First-principles data

## the aqueous cleavage of the Si-N bond of Si(OH)3-N(SiH3)2 (a cluster model of silicon nitride) by water (helped by F⁻), 3 further explicit waters, etchant at 1 mol/L, an alternative to the lowest path found, associative path
r²SCAN-D4/SMD//B3LYP-D4 results
remark: this method missed its lab check; ωB97M-V's Si-N barriers are far below those from measured etch rates
Gibbs free energy barrier at 25 °C (largest rise from the reactants or any preceding minimum): 89.9 kJ mol⁻¹

## aqueous Si(OH)3-F + H2O reaction (Si–F cleavage assisted by NH3), explicit solvation by 3 further H2O, 1 mol dm⁻³ etchant, associative mechanism as an alternative to the lowest route found
DLPNO-CCSD(T)/CBS//B3LYP-D4 plus ωB97M-V/SMD solvation results
remark: this method missed its lab check
Gibbs free energy barrier at 25 °C (largest rise from the reactants or any preceding minimum): 43.7 kJ mol⁻¹

## Ge–H bond oxidation in GeH(GeH3)F-H (germanium cluster model) by aqueous peracetic acid (PAA), microsolvated by 3 additional waters, etchant at 1 mol L⁻¹, alternative to the lowest-energy path found, oxidation in a single step
ωB97M-V/SMD//B3LYP-D4 results
remark: this method missed its lab check; probably too high, as this functional overestimates saddles with a long O-O bond; ωB97M-V's barriers for Ge and SiGe are far above those from measured etch rates
Gibbs free energy barrier at 25 °C (largest rise from the reactants or any preceding minimum): 139.4 kJ mol⁻¹

## the aqueous cleavage of the Si-O bond of Si((CH2)3NH2)(OH)2-OSiH3 (a cluster model of a low-k film or a silane's monolayer) by HF with H3O⁺, 3 further explicit waters, etchant at 1 mol/L, its parts already together, an alternative to the lowest path found, associative path
LC-ωPBE-D3(BJ)/SMD//B3LYP-D4 results
remark: this method missed its lab check
Gibbs free energy barrier at 25 °C (largest rise from the reactants or any preceding minimum): 55.2 kJ mol⁻¹

## aqueous cleavage of the Si-O bond of Si(CH3)3-OSiH3 (a cluster model of a low-k organosilicate) by water (helped by acetic acid), explicit solvation by 3 extra waters, 1 molar etchant, direct channel, not via an adduct
LC-ωPBE-D3(BJ)/SMD//B3LYP-D4 results
remark: this method missed its lab check
Gibbs free energy barrier at 25 °C (largest rise from the reactants or any preceding minimum): 101.7 kJ mol⁻¹
log10 k (Eyring, per bond, k in s⁻¹, 25 °C, 1 M etchant): -5.0

## Ge wet-etch step modeled by Ge-Ge cleavage of the GeH(GeH3)F-GeH3 cluster with F⁻(aq), 3 additional explicit water molecules, 1 M etchant, associative mechanism
ωB97M-V/SMD//B3LYP-D4 results
remark: this method missed its lab check; ωB97M-V's barriers for Ge and SiGe are far above those from measured etch rates
Gibbs free energy barrier at 25 °C (largest rise from the reactants or any preceding minimum): 125.7 kJ mol⁻¹
log10 k (Eyring, per bond, k in s⁻¹, 25 °C, 1 M etchant): -9.2
log_10 of the per-bond second-order Eyring rate constant (M⁻¹ s⁻¹) at 25 °C in the dilute limit: -9.2

## aqueous-phase Si–N bond breaking by HF in silicon nitride modeled by the Si(NH2)2(OH)-NHSiH3 cluster, 3 additional explicit water molecules, 1 M etchant, associative mechanism
DLPNO-CCSD(T)/CBS//B3LYP-D4 plus ωB97M-V/SMD solvation results
remark: this method missed its lab check; probably overstates the barrier, as another protonated group would leave first; ωB97M-V's Si-N barriers are far below those from measured etch rates
Gibbs free energy barrier at 25 °C (largest rise from the reactants or any preceding minimum): 56.9 kJ mol⁻¹
log10 k (Eyring, per bond, k in s⁻¹, 25 °C, 1 M etchant): 2.8

## Si-Si bond oxidation in an aqueous medium with ClO⁻ as the oxidant (silicon represented by a SiH2(SiH3)-SiH3 cluster), 3 extra explicit H2O, [etchant] = 1 M, multistep oxidation pathway
r²SCAN-D4/SMD//B3LYP-D4 results
remark: this method missed its lab check
Gibbs free energy barrier at 25 °C (largest rise from the reactants or any preceding minimum): 52.8 kJ mol⁻¹
log10 k (Eyring, per bond, k in s⁻¹, 25 °C, 1 M etchant): 3.5

## aqueous-phase Ge–H scission of GeH3-H by the HF2⁻ ion, explicit solvation by 3 extra waters, 1 molar etchant, direct channel, not via an adduct
PBE0-D3(BJ)/SMD//B3LYP-D4 results
remark: this method missed its lab check; ωB97M-V's barriers for Ge and SiGe are far above those from measured etch rates
Gibbs free energy barrier at 25 °C (largest rise from the reactants or any preceding minimum): 124.8 kJ mol⁻¹
log10 k (Eyring, per bond, k in s⁻¹, 25 °C, 1 M etchant): -9.1

## the aqueous cleavage of the Si-H bond of Si(GeH3)(OH)2-H (a cluster model of SiGe) by HF, 3 further explicit waters, etchant at 1 mol/L, an alternative to the lowest path found, associative path
ωB97M-V/SMD//B3LYP-D4 results
remark: this method missed its lab check; a structure keeps a stray imaginary mode
Gibbs free energy barrier at 25 °C (largest rise from the reactants or any preceding minimum): 71.6 kJ mol⁻¹

## aqueous cleavage of the Si-Sb bond of SiH2(OH)-SbH2 (a cluster model of antimony-doped silicon) by OH⁻, 3 additional explicit water molecules, 1 M etchant, direct pathway without an adduct, not the lowest path found
ωB97M-V/SMD//B3LYP-D4 results
remark: this method missed its lab check
Gibbs free energy barrier at 25 °C (largest rise from the reactants or any preceding minimum): 61.5 kJ mol⁻¹

## cleavage of the Ge–Ge bond in the Ge cluster model Ge(GeH3)3-GeH3 by aqueous OH⁻, explicit solvation by 3 extra waters, 1 molar etchant, direct channel, not via an adduct
LC-ωPBE-D3(BJ)/SMD//B3LYP-D4 results
remark: this method missed its lab check; ωB97M-V's barriers for Ge and SiGe are far above those from measured etch rates
Gibbs free energy barrier at 25 °C (largest rise from the reactants or any preceding minimum): 132.0 kJ mol⁻¹
log10 k (Eyring, per bond, k in s⁻¹, 25 °C, 1 M etchant): -10.3

## the aqueous cleavage of the Zn-O bond of Zn(OH)(H2O)2-OSn(OH)3 (a cluster model of an oxide of In, Ga, Zn or Sn, such as IGZO or ITO) by HF2⁻, 3 further explicit waters, etchant at 1 mol/L, a path on which the metal first binds the new group
ωB97M-V/C-PCM//B3LYP-D4 results
remark: this method missed its lab check; the metal has fewer neighbors than in many solids, so may react far more easily than its film; the metal may hold too few waters; ωB97M-V's barriers on metals are below measured ones; forms with a further bridge, which can be much lower, were left out
Gibbs free energy barrier at 25 °C (largest rise from the reactants or any preceding minimum): 38.3 kJ mol⁻¹
log10 k (Eyring, per bond, k in s⁻¹, 25 °C, 1 M etchant): 6.1

## Si–F bond scission by OH⁻(aq) in the Si(SiH3)3–F cluster representing a halogen-etched Si surface, 4 additional explicit water molecules, 1 M etchant, associative mechanism
PBE0-D3(BJ)/SMD//B3LYP-D4 results
remark: this method missed its lab check
Gibbs free energy barrier at 25 °C (largest rise from the reactants or any preceding minimum): 20.3 kJ mol⁻¹
log10 k (Eyring, per bond, k in s⁻¹, 25 °C, 1 M etchant): 9.2

## HF-induced splitting of GeH(GeH3)2-SiH3 (SiGe model cluster) at its Ge–Si bond under aqueous conditions, explicit solvation by 3 extra waters, 1 molar etchant, direct channel, not via an adduct
ωB97M-V/SMD//B3LYP-D4 results
remark: this method missed its lab check; ωB97M-V's barriers for Ge and SiGe are far above those from measured etch rates
Gibbs free energy barrier at 25 °C (largest rise from the reactants or any preceding minimum): 198.5 kJ mol⁻¹
log10 k (Eyring, per bond, k in s⁻¹, 25 °C, 1 M etchant): -22.0
log_10 of the per-bond second-order Eyring rate constant (M⁻¹ s⁻¹) at 25 °C in the dilute limit: -22.0

## splitting of the Si–F bond in SiH(SiH3)2–F (a cluster mimicking Si after halogen-based etching) by molecular water under aqueous conditions, associative reaction in pure water with 3 more waters included explicitly
r²SCAN-D4/SMD//B3LYP-D4 results
remark: this method missed its lab check
Gibbs free energy barrier at 25 °C (largest rise from the reactants or any preceding minimum): 57.3 kJ mol⁻¹
log10(k_Eyring/s⁻¹) per bond at 25 °C in pure water: 2.8

## HF-induced splitting of SiH2(OH)-Ge(SiH3)3 (SiGe model cluster) at its Si–Ge bond under aqueous conditions, explicit solvation by 3 further H2O, 1 mol dm⁻³ etchant, associative mechanism as an alternative to the lowest route found
ωB97M-V/SMD//B3LYP-D4 results
remark: this method missed its lab check; the vibrations don't confirm a saddle; ωB97M-V's barriers for Ge and SiGe are far above those from measured etch rates
Gibbs free energy barrier at 25 °C (largest rise from the reactants or any preceding minimum): 58.3 kJ mol⁻¹

## F⁻-induced Si–N bond scission in SiH(OH)2-NHSiH3 (a cluster representing silicon nitride) in water, explicit solvation by 3 further H2O, 1 mol dm⁻³ etchant, associative mechanism as an alternative to the lowest route found
PBE0-D3(BJ)/SMD//B3LYP-D4 results
remark: this method missed its lab check; ωB97M-V's Si-N barriers are far below those from measured etch rates
Gibbs free energy barrier at 25 °C (largest rise from the reactants or any preceding minimum): 64.8 kJ mol⁻¹

## the aqueous cleavage of the Ge-Si bond of Ge(GeH3)(SiH3)(OH)-SiH3 (a cluster model of SiGe) by OH⁻, 3 further explicit waters, etchant at 1 mol/L, an alternative to the lowest path found, direct path with no adduct
ωB97M-V/SMD//B3LYP-D4 results
remark: this method missed its lab check; rough, as a constrained structure stands in for a saddle; ωB97M-V's barriers for Ge and SiGe are far above those from measured etch rates
Gibbs free energy barrier at 25 °C (largest rise from the reactants or any preceding minimum): 88.3 kJ mol⁻¹

## wet-etch reaction in which HF in water breaks the Si-Si bond of silicon modeled as a SiH(SiH3)2-SiH3 cluster, explicit solvation by 3 extra waters, 1 molar etchant, direct channel, not via an adduct
ωB97M-V/SMD//B3LYP-D4 results
remark: this method missed its lab check
Gibbs free energy barrier at 25 °C (largest rise from the reactants or any preceding minimum): 119.2 kJ mol⁻¹
log10 k (Eyring, per bond, k in s⁻¹, 25 °C, 1 M etchant): -8.1
log_10 of the per-bond second-order Eyring rate constant (M⁻¹ s⁻¹) at 25 °C in the dilute limit: -8.1

## breaking of the Si-O bond in a cluster model of SiO2, Si(OH)2F-OSi(OH)3, by HF with H3O⁺ participation in the aqueous phase, with 3 extra water molecules treated explicitly, 1 mol L⁻¹ preassembled etchant, via an associative pathway
DLPNO-CCSD(T)/CBS//B3LYP-D4 plus ωB97M-V/SMD solvation results
remark: this method missed its lab check
Gibbs free energy barrier at 25 °C (largest rise from the reactants or any preceding minimum): 47.9 kJ mol⁻¹
log₁₀(k_TST/s⁻¹) per bond (25 °C, [preassociated etchant] = 1 M): 4.4

## breaking of the silicon–silicon bond in SiH2(OH)-Si(GeH3)3 (a molecular model of SiGe) by the F⁻ ion in water, 3 additional explicit water molecules, 1 M etchant, associative mechanism
LC-ωPBE-D3(BJ)/SMD//B3LYP-D4 results
remark: this method missed its lab check
Gibbs free energy barrier at 25 °C (largest rise from the reactants or any preceding minimum): 59.1 kJ mol⁻¹
log10 k (Eyring, per bond, k in s⁻¹, 25 °C, 1 M etchant): 2.4

## H3PO4-induced splitting of Ge(OH)3-OGe(OH)3 (GeO2 model cluster) at its Ge–O bond under aqueous conditions, 3 additional explicit water molecules, 1 M etchant, associative mechanism
LC-ωPBE-D3(BJ)/SMD//B3LYP-D4 results
remark: this method missed its lab check
Gibbs free energy barrier at 25 °C (largest rise from the reactants or any preceding minimum): 38.4 kJ mol⁻¹
log10 k (Eyring, per bond, k in s⁻¹, 25 °C, 1 M etchant): 6.1

## aqueous cleavage of the Si-O bond of Si(CH3)3-OSiH3 (a cluster model of a low-k organosilicate) by acetic acid, 3 additional explicit water molecules, 1 M etchant, associative mechanism
ωB97M-V/C-PCM//B3LYP-D4 results
remark: this method missed its lab check
Gibbs free energy barrier at 25 °C (largest rise from the reactants or any preceding minimum): 133.8 kJ mol⁻¹
log10 k (Eyring, per bond, k in s⁻¹, 25 °C, 1 M etchant): -10.6

## the aqueous oxidation of the Ge-Si bond of GeF3-SiH3 (a cluster model of SiGe) by H2O2, 3 further explicit waters, etchant at 1 mol/L, an alternative to the lowest path found, multistep oxidation
r²SCAN-D4/SMD//B3LYP-D4 results
remark: this method missed its lab check; rough, as a constrained structure stands in for a saddle; ωB97M-V's barriers for Ge and SiGe are far above those from measured etch rates
Gibbs free energy barrier at 25 °C (largest rise from the reactants or any preceding minimum): 30.0 kJ mol⁻¹

## Sn–O bond cleavage in Sn(OH)3-OSn(OH)3 (a cluster model of SnO2) by HF2⁻ in aqueous solution, explicit solvation by 3 further H2O, 1 mol dm⁻³ etchant, mechanism in which the metal first coordinates the new ligand
LC-ωPBE-D3(BJ)/SMD//B3LYP-D4 results
remark: this method missed its lab check; the metal has fewer neighbors than in many solids, so may react far more easily than its film; the metal may hold too few waters; ωB97M-V's barriers on metals are below measured ones; forms with a further bridge, which can be much lower, were left out
Gibbs free energy barrier at 25 °C (largest rise from the reactants or any preceding minimum): 44.6 kJ mol⁻¹
log10 k (Eyring, per bond, k in s⁻¹, 25 °C, 1 M etchant): 5.0

## aqueous Si–O hydrolysis (cluster: Si(OSiH3)F2-OSiH3, model for: SiO2, reagent: H2O, assisting species: H2SO4), with 3 extra water molecules treated explicitly, 1 mol L⁻¹ preassembled etchant, via an associative pathway
PBE0-D3(BJ)/SMD//B3LYP-D4 results
remark: this method missed its lab check
Gibbs free energy barrier at 25 °C (largest rise from the reactants or any preceding minimum): 64.4 kJ mol⁻¹
log₁₀(k_TST/s⁻¹) per bond (25 °C, [preassociated etchant] = 1 M): 1.5

## aqueous-phase scission of the germanium–silicon bond in GeH(OH)2-SiH3 (a molecular model for SiGe) by the F⁻ ion, 3 additional explicit water molecules, 1 M etchant, associative mechanism
ωB97M-V/C-PCM//B3LYP-D4 results
remark: this method missed its lab check; ωB97M-V's barriers for Ge and SiGe are far above those from measured etch rates
Gibbs free energy barrier at 25 °C (largest rise from the reactants or any preceding minimum): 121.0 kJ mol⁻¹
log10 k (Eyring, per bond, k in s⁻¹, 25 °C, 1 M etchant): -8.4

## the aqueous cleavage of the Si-Si bond of Si(SiH3)2(OH)-SiH3 (a cluster model of silicon) by water, 2 further explicit waters, in pure water, an alternative to the lowest path found, associative path
ωB97M-V/SMD//B3LYP-D4 results
remark: this method missed its lab check
Gibbs free energy barrier at 25 °C (largest rise from the reactants or any preceding minimum): 120.0 kJ mol⁻¹

## aqueous oxidation of the Si-Si bond of SiF-Si at a corner of a ten-atom cage cut from silicon and capped with H, as on a (111) face (a cluster model of silicon) by HO2⁻, 1 M etchant, 3 extra explicit solvent waters, competing path to the lowest found, oxidation in multiple steps
ωB97M-V/C-PCM//B3LYP-D4 results
remark: this method missed its lab check
Gibbs free energy barrier at 25 °C (largest rise from the reactants or any preceding minimum): 71.8 kJ mol⁻¹

## the aqueous cleavage of the B-N bond of B(OH)2-NHSiH3 (a cluster model of SiBN) by water (helped by H3PO4), 3 further explicit waters, etchant at 1 mol/L, an alternative to the lowest path found, associative path
r²SCAN-D4/SMD//B3LYP-D4 results
remark: this method missed its lab check
Gibbs free energy barrier at 25 °C (largest rise from the reactants or any preceding minimum): 55.2 kJ mol⁻¹

## H3PO4-promoted Si–N hydrolysis of SiH2(NH2)-NHSiH3 (H-rich nitride/polysilazane cluster model) in water, 3 additional explicit water molecules, 1 M etchant, associative mechanism
ωB97M-V/C-PCM//B3LYP-D4 results
remark: this method missed its lab check; probably overstates the barrier, as another protonated group would leave first; ωB97M-V's Si-N barriers are far below those from measured etch rates
Gibbs free energy barrier at 25 °C (largest rise from the reactants or any preceding minimum): 35.3 kJ mol⁻¹
log10 k (Eyring, per bond, k in s⁻¹, 25 °C, 1 M etchant): 6.6